Calculated properties

With LAK + Boltzmann transport with a constant mean free path, we obtain for rhombohedral Ni₃C (DFT-r2SCAN optimised crystal structure) (remark: the same calculation in r2SCAN missed its lab check) an apparent charge-carrier density from the modulus of the mean Hall constant at 295 K of 21.3 ×10²² cm⁻³ and a ratio of Hall mobility to mean free path (in nm) at 295 K of 0.269 cm²/Vs.

With rev-vdW-DF2, we obtain for an ordered monolayer of the amine C4H11N (R-NH2 → RNH2*, R = butyl) on bare Co(0001) substrate (surface density 3.81 molecules per nm², 1 in each cell) a number of gauche defects in the chains of 0 per cell, an average number of bonds anchoring the adsorbate to the surface of 1 per molecule and a length of the bond between the molecule's nitrogen atom and the surface cobalt atom of 2.12 Å.

With harmonic transition-state theory on r²SCAN+rVV10//rev-vdW-DF2, we obtain for the bond scission of adsorbed BHCl₂ that gives BHCl* and Cl* on rhodium (211) (remark: the same calculation in rev-vdW-DF2 missed its lab check on barriers; the slab's lower magnetic state isn't used) a log10 k_f(200 °C) in s⁻¹ of 11.3, a log10 k_f(300 °C) in s⁻¹ of 11.6, a log10 k_f(400 °C) in s⁻¹ of 11.8, a common logarithm of the rate constant of the back reaction in s⁻¹ per site, at 300 °C and unit coverages of 0.8 and a log10 of the reactive uptake coefficient per gas-surface collision at T = 300 °C of 0.0.

With r²SCAN with HSE06 band edges, we obtain for bismuth incorporated on the phosphorus sublattice (Bi_P) in cubic ordered Ga₀.₂₅Al₀.₇₅P (No. 215) (chemically ordered alloy) a zero-phonon line (ZPL) for electron capture at q = +1 of 1.99 eV, a relaxation energy for electron capture in charge state +1 of 0.21 eV, a mean phonon energy E_ph for capture of an electron by the +1 charge state of 34 meV, a lower bound on the Huang–Rhys factor S for electron capture in charge state +1 of 6.2, a classical nonradiative multiphonon (NMP) barrier for electron capture in charge state +1 of 3.79 eV and a PL band width W(300 K) for electron capture by the +1 state of 0.26 eV.

With CCSD(T)//ωB97X-D3(BJ), we obtain for the Ir + OAc dissociation channel of the isolated Ir(OAc) molecule (remark: not checked against measurements; a ground state's spin is unsure) a bond cleavage energy at 0 K of 3.19 eV.

With r2SCAN, we obtain for an O atom (bonded to 1 Ga and 3 Zn at 1.88 to 2.04 Å) in amorphous Ga-Zn oxide (Ga:Zn = 1:5) (defect-free, quenched sample 1) (remark: such values missed their lab check; a learned potential made the glass) a ¹⁷O NMR quadrupolar coupling parameter C_Q of 3.00 MHz and an EFG asymmetry parameter η of 0.23.

Calculations on the etch step (*N)2(*NH)Si(OH) + HF(g) → (*N)2(*NH)SiF + H2O(g) (HF replacing OH, with a neighbouring group of the surface as the proton's relay) on β-Si₃N₄(0001) surface with 6.0 OH groups and 6.0 NH groups per nm² (simulation cell of 1.50 nm²) with r²SCAN+rVV10 (remark: one edge is a state of the slab's back; the surface is metastable, as it has a lower form) yield a position of the slab's highest filled level prior to reaction, with the vacuum level set to zero of -6.62 eV, an E_LUMO (slab, before reaction, vs. vacuum) of -1.99 eV, a highest occupied energy level of the slab relative to vacuum after the reaction step and removal of any gaseous product of -6.57 eV and a lowest unoccupied eigenvalue of the reacted slab, referenced to the vacuum level, with no gas-phase products present of -1.94 eV.

Calculations on CH₃CH₂CH₃ on Cu(111) with detailed balance with unit sticking on optB88-vdW//rev-vdW-DF2 (remark: the same calculation in rev-vdW-DF2 missed its lab check on binding energies) yield a common logarithm of the desorption rate coefficient k_des in s⁻¹ at 200 °C of 11.2, a common logarithm of the desorption rate coefficient k_des in s⁻¹ at 300 °C of 11.7 and a common logarithm of the desorption rate coefficient k_des in s⁻¹ at 400 °C of 12.1.

Calculations on an O atom (bonded to 1 In and 2 Zn; 3.20 Å from the defect) at an O vacancy holding one H (charge -1; as H on metal; the missing O was bonded to 2 In and 2 Zn; nearest metals Zn at 2.1 Å, In at 2.2 Å, In at 2.3 Å, Zn at 2.3 Å and Ga at 3.4 Å) in amorphous InGaZnO4 of low density (5.24 g/cm³) with r2SCAN (remark: such values missed their lab check; a learned potential made the glass; it may ionize in a larger cell; metals trap two of the electrons, and in HSE06 such forms are almost never as stable as charge +1) yield a ¹⁷O NMR quadrupolar coupling parameter C_Q of 4.47 MHz and an EFG asymmetry parameter η of 0.34.

With r²SCAN-D4//ωB97X-D3(BJ), we obtain for the gas-phase dissociative ionization e⁻ + MoCp(NH2) → Mo(NH2)⁺ + Cp + 2 e⁻ (remark: not checked against measurements) a 0 K thermochemical threshold energy of 10.36 eV.

Calculations on HfCl₄ on the Ge(100)-(2×1):H surface, one H on every dimer atom (adsorbed as the whole molecule, 0.78 per square nanometre) with r²SCAN+rVV10 yield a surface deformation energy of 0.03 eV, an E(adsorbate in adsorbed geometry) − E(relaxed free adsorbate) of 0.13 eV, an interaction energy of adsorbate and substrate frozen in their adsorbed geometries of -0.72 eV, a nonlocal correlation contribution to the adsorption energy (dispersion) of -0.40 eV, a change in vibrational zero-point energy (ZPE) due to adsorption of 0.01 eV and a highest harmonic vibrational frequency of the adsorbate of 385 1/cm.

Calculations on rock-salt MgO with 4 Ca for Mg in 16 formula units (one quasi-random cell, stress-free, space group P1) with DD-PBE0 on r²SCAN+rVV10 geometries (remark: not checked against measurements) yield a calculated energy gap of 7.16 eV.

With rev-vdW-DF2, we obtain for SiBrCl adsorbed on Si-terminated hexagonal MoSi2(10-11) (remark: some starts fell apart, so it may be short-lived) a net adsorbate charge (Bader partitioning of the electron density) of -0.18 e, a change in work function due to adsorption of one adsorbate per 1.07 nm² of 0.23 eV and a highest harmonic wavenumber of the adsorbate of 500 1/cm.

Calculations on In substituting for Ru at the I2 intrinsic stacking fault on (0001) in hexagonal Ru (No. 194) with RPBE on r²SCAN geometries (remark: not checked against measurements; the reference site may not be converged) yield an E_seg at the site nearest the fault plane, negative for binding of -0.773 eV.

With scalar-relativistic ωB97M-V, we obtain for an isolated Ga⁰–Nb⁰ atom pair (lowest state identified, atoms colliding head-on, vs. initial relative kinetic energy) (remark: not checked against measurements) a minimum approach distance at an energy of 1000 eV of 0.612 Å and a minimum approach distance at an energy of 3000 eV of 0.4341 Å.

With ωB97M-V//ωB97X-D3(BJ), we obtain for electron-impact ion-pair formation from gas-phase AlH₂(AsH₃) producing AlH₂⁻ and AsH₃⁺ (remark: not checked against measurements) a 0 K thermochemical threshold energy of 8.98 eV.